Computed values

Ir (No. 225), self-supporting film (orientation (110), thickness 2.32 nm), number of atomic layers N = 17
functional: PBEsol on rescaled r2SCAN geometries
remark: not checked against measurements
per-atom excess energy E_exc vs. bulk (0 K): 0.255 eV/atom
surface excess energy based on nominal area at 0 K: 3.35 J m⁻²

CuAl2 (No. 140), self-supporting film (orientation (110), thickness 2.26 nm), 21 atomic layers, symmetric Al termination, as-cut d12 = 1.35 Å to the subsurface Al layer
functional: DFT (r2SCAN)
remark: not checked against measurements
energy per atom relative to the bulk crystal at 0 K (excess atoms referenced to Al metal): 0.089 eV/atom
0 K surface excess energy per nominal area with a metallic Al reservoir for off-stoichiometric atoms: 1.13 J m⁻²